DFT results

rhombohedral Sn2S3O12 (R-3, #148), -2% biaxial strain in the (0001) plane | HSE06@PBE | calculated E_g (direct): 4.331 eV
rhombohedral Ga2Se2Te (R-3m, #166), on the lattice of Sb2Se2Te | rev-vdW-DF2 | ⟨d_NN⟩: 2.744 Å | Ga-site bond length averaged over the 6 nearest neighbours: 2.875 Å